DFT results

Task: estimate the r²SCAN and r²SCAN+rVV10 result for Ag2ZnI4 (silver zinc iodide) (Pmn21, No. 31).
Answer: wavenumber of the highest-lying longitudinal polar phonon 187 cm^-1

Q: What does r²SCAN and r²SCAN+rVV10 give for GaAlTe3 (gallium aluminum telluride) (Cc, No. 9)?
A: The wavenumber of the highest-lying longitudinal polar phonon is 363 cm^-1.

Task: estimate the r²SCAN and r²SCAN+rVV10 result for MgAl2Se4 (magnesium aluminum selenide) (R-3m, No. 166).
Answer: wavenumber of the highest-lying longitudinal polar phonon 481 cm^-1

Task: estimate the r2SCAN meta-GGA result for VRuAs (vanadium ruthenium arsenide) (F-43m, No. 216).
Answer: wavenumber of the highest-lying longitudinal polar phonon 337 cm^-1

Q: What does r2SCAN meta-GGA give for NdP3O9·3H2O (P-6, No. 174)?
A: The wavenumber of the highest-lying longitudinal polar phonon is 3755 cm^-1.

Q: What does r2SCAN meta-GGA give for CaMg3Si4O12 (C2, No. 5)?
A: The wavenumber of the highest-lying longitudinal polar phonon is 1125 cm^-1.

Task: estimate the r2SCAN meta-GGA result for Na4Mg(SCN)6 (P-31c, No. 163).
Answer: wavenumber of the highest-lying longitudinal polar phonon 2173 cm^-1

Task: estimate the r²SCAN+rVV10 and HSE06 result for CsAgNpS3 (cesium silver neptunium sulfide) (Cmcm, No. 63).
Answer: wavenumber of the highest-lying longitudinal polar phonon 298 cm^-1